Calculated properties

Hg4AsSeBr (R3m) by r²SCAN+rVV10 → mean atomic volume 30.6 Å³ per atom
trigonal NiCrSe₂ (#164) by r2SCAN → mean atomic volume 17.0 Å³ per atom
monoclinic Ag₂Cu₇O₈ (#12) by r2SCAN → mean atomic volume 11.4 Å³ per atom
monoclinic Ni₂VS₄ (#12) by r2SCAN → mean atomic volume 15.4 Å³ per atom
tetragonal MgThSnBr₈ (#82) by optB86b-vdW → mean atomic volume 31.4 Å³ per atom
cubic Ca₅Rh₆Ge₆ (#229) by r2SCAN → mean atomic volume 19.1 Å³ per atom
cubic CsBaPtAu (#216) by r²SCANh → mean atomic volume 31.7 Å³ per atom
LiCdBi (F-43m) by r²SCAN+rVV10 → mean atomic volume 26.4 Å³ per atom